Calculated properties

Compound, Space group, Case, Theory, Remark, Energy of substitution [eV]
tetragonal ZrTa4C5, "I4/mmm, tetragonal", "W dopant on a Ta site (site 2 of 2), 1 in 20", HSE06 hybrid DFT, doubtful: it includes the strain energy of another functional's geometry, 2.03
Mg3IrZn8, P3m1, "Mn substituting for Mg (next to 4 Mg and 12 Zn), 1 in 9", optB88-vdW, doubtful: it includes the strain energy of another functional's geometry, 0.50
In5NAs4, I-4, "Pb substituting for In (next to 4 As), 1 in 20", PET-MAD-S 1.6 (machine-learned potential), -, 1.04
tetragonal MoNi2Si2, "P4/mbm, tetragonal", "As dopant on a Si site, 1 in 12", DFT (PBEsol), -, 1.35
tetragonal Cu3AsS4, "I-42m, tetragonal", "Pd dopant on a Cu site (site 1 of 2), 1 in 15", r2SCAN+rVV10, -, 0.69
CaLaGaSi, Amm2, "Ge substituting for Si, 1 in 7", DFT (PBEsol), -, -0.28
Ca2RhPdN, P4/mmm, "O substituting for N, 1 in 6", MACE-MPA-0 (machine-learned potential), -, -2.42
orthorhombic Ta2Nb10Sn3As, "Pmmm, orthorhombic", "Pb dopant on a Sn site (next to 10 Nb and 2 Ta), 1 in 6", r2SCAN meta-GGA, -, 1.06